Compound  Space group  Theory  Strength of the strongest infrared line in HSE06 [km/mol per formula unit]  Strength per volume of all the infrared lines in HSE06 [km/mol per Å³]  Share of the strongest infrared line in the strength of all, in HSE06 [%]  Highest vibration at Γ, without the longitudinal shift, in HSE06 [cm⁻¹]
Na2NiTiO4  #13  HSE06  865  71.34  15  669